* Ag substituting for Al at the Σ3 (111)[1-10] symmetric tilt grain boundary in CsCl-type RuAl, one solute atom per 0.62 nm²: DFT-r2SCAN (remark: not checked against measurements; the fracture surfaces are metastable) change in Griffith work of interfacial separation per solute atom (Rice-Wang, negative if embrittling), solute at the energetically preferred site on either fracture surface -0.91 eV, change in work of separation per unit area (solute at its most stable site on either fracture surface) -0.24 J m-2, fracture-surface segregation energy, lowest over the sites of both surfaces, relative to substitutional solute in bulk RuAl (negative = attractive) -2.24 eV
* Sb at the Cu Σ3 (111)[1-10] symmetric tilt GB (fcc), 1 solute atom per 0.66 nm²: DFT-r2SCAN (remark: only its sign was checked against measurements) change in Griffith work of interfacial separation per solute atom (Rice-Wang, negative if embrittling), solute at the energetically preferred site on either fracture surface -1.97 eV, change in work of separation per unit area (solute at its most stable site on either fracture surface) -0.48 J m-2
* Al-segregated Rh(111)/TiN(001) coincidence interface, solute coverage 1 atom per 1.00 nm², 16:11 coincidence cell, 4.3° rotation, TiN strained 2.4% and -0.8%: RPBE (remark: the same calculation in r2SCAN missed its lab check; an idealized interface, with no sites tried inside the TiN) free-surface minus interface segregation energy per solute atom (Rice-Wang, negative = embrittling), with the solute on the TiN fracture surface 3.06 eV
* germanium atom replacing aluminum at the Σ3 [1-10](112) symmetric tilt grain boundary in RhAl of CsCl type, 1 solute atom per 0.87 nm²: DFT-PBEsol (remark: not checked against measurements) change in Griffith work of interfacial separation per solute atom (Rice-Wang, negative if embrittling), solute at the energetically preferred site on either fracture surface -1.00 eV
* hcp-Ru STGB (10-13)[1-210] with In solute, 1 solute atom per 0.67 nm²: RPBE (remark: only its sign in r2SCAN was checked against measurements) Rice-Wang change in work of separation per solute atom, solute left in its as-cleaved position (negative if embrittling) -1.81 eV
* Ti substituting for Al at the coincidence interface of Al3Sc(111) with Ti(0001), one solute atom per 0.87 nm², matched at 1:4 surface cells, rotated by 0°, Ti strained by -1.6% and -1.6%: DFT-PBEsol (remark: the same calculation in r2SCAN missed its lab check; an idealized interface, with no sites tried inside the Ti; the conductor would break within itself first) free-surface minus interface segregation energy per solute atom (Rice-Wang, negative = embrittling), with the solute on the Al3Sc fracture surface 0.05 eV
* interfacial F at coincident Cu(001)/TiN(001), solute coverage 1 atom per 0.83 nm², 13:9 coincidence cell, 33.7° rotation, TiN strained 1.5% and 1.5%: RPBE (remark: the same calculation in r2SCAN missed its lab check; an idealized interface, with no sites tried inside the TiN) free-surface minus interface segregation energy per solute atom (Rice-Wang, negative = embrittling), with the solute on the TiN fracture surface -1.68 eV
* Ge at the Σ11 (113)[1-10] symmetric tilt grain boundary of fcc Ir, 1 solute atom per 0.86 nm²: DFT-r2SCAN (remark: only its sign was checked against measurements) Rice-Wang change in work of separation per solute atom, solute left in its as-cleaved position (negative if embrittling) -1.52 eV, areal change in separation energy caused by the solute, with no solute rearrangement to other sites on the fracture surface -0.28 J m-2
* interfacial Sn at coincident W(001)/TiN(001), solute coverage 1 atom per 0.80 nm², 8:9 coincidence cell, 45° rotation, TiN strained -0.2% and -0.2%: RPBE (remark: the same calculation in r2SCAN missed its lab check; an idealized interface, with no sites tried inside the TiN) free-surface minus interface segregation energy per solute atom (Rice-Wang, negative = embrittling), with the solute on the W fracture surface -2.28 eV
* Cr at the coincidence interface of Ru(0001) with Ta-terminated WC-type TaN(0001), one solute atom per 1.01 nm², matched at 16:13 surface cells, rotated by 13.9°, TaN strained by 2.2% and 2.2%: DFT-r2SCAN (remark: this method missed its lab check; an idealized interface, with no sites tried inside the TaN; the host has moments that may be an artifact; the conductor would break within itself first) free-surface minus interface segregation energy per solute atom (Rice-Wang, negative = embrittling), with the solute on the TaN fracture surface 0.02 eV, ΔW_sep/A, solute on the TaN fracture surface 0.00 J m-2
* Mg at the coherent interface of Cu(111) with two sheets of h-BN, one solute atom per 0.66 nm², matched at 1:1 surface cells, rotated by 0°, BN strained by 0.7% and 0.7%: r2SCAN+rVV10 (remark: the same calculation in r2SCAN missed its lab check; an idealized interface, with no sites tried inside the BN; includes a transfer of charge that parted faces wouldn't have) free-surface minus interface segregation energy per solute atom (Rice-Wang, negative = embrittling), with the solute on the BN fracture surface 2.11 eV, ΔW_sep/A, solute on the BN fracture surface 0.51 J m-2
* Au impurity at the coincidence interface of (110)-oriented Mo and (0001)-oriented Ru, 1.05 nm² of interface per solute atom, supercell with 15:16 surface cells, rotation angle 24.7°, in-plane strains in Ru of 3% and 0.9%: DFT-PBEsol (remark: the same calculation in r2SCAN missed its lab check; an idealized interface, with no sites tried inside the Ru) free-surface minus interface segregation energy per solute atom (Rice-Wang, negative = embrittling), with the solute on the Ru fracture surface -0.47 eV